{"compound": "HfZrO4", "space_group": "Pc", "system": "neutral O vacancy (site 3 of 4), 24-atom cell, from the pure elements", "method": "DFT (r2SCAN)", "remark": "doubtful: it includes the strain energy of another functional's geometry", "energy of formation [eV]": 6.63}
{"compound": "NiAl", "space_group": "Cmmm", "system": "Mn_Ni, +1.6% equibiaxial strain parallel to (110), Mn doping level 25%", "method": "DFT (PBE)", "near-Fermi-level density of states (DOS, window half-width ≈ 0.4 eV) [states/eV per atom]": 0.397}
{"compound": "InGa₂ScN₄", "space_group": "P3m1", "method": "DFT (PBEsol)", "calculated direct band gap [eV]": 1.121}
{"compound": "Sb₂S₃", "space_group": "R3̄m", "system": "nanosheet, 3L", "method": "optB88-vdW", "electron affinity [eV]": 5.34}
{"compound": "(110)-oriented Li₄C₂PN₃ surface", "space_group": "Amm2", "system": "8.0 Å slab", "method": "HSE06@PBE", "calculated Eg [eV]": 3.96}
{"compound": "In₂AlGaO₆", "space_group": "R3", "system": "Zn_In (site 2 of 2), 12.5% Zn doping", "method": "DFT (LDA)", "calculated largest eigenvalue gap in the neighborhood of the Fermi level [eV]": 2.190, "calculated highest occupied to lowest unoccupied eigenvalue gap [eV]": 0.000}
{"compound": "Si₅C₃", "space_group": "P4̄3m", "system": "neutral V_C, supercell of 32 atoms", "method": "DFT (r2SCAN)", "mean outward NN displacement Δr around the defect [angstrom]": 0.055, "largest host-atom relaxation distance [angstrom]": 0.398}
{"compound": "Co2AgCu", "space_group": "P4mm", "system": "(110) surface, 5.7 Å film", "method": "DFT (PBE)", "work function [eV]": 4.61}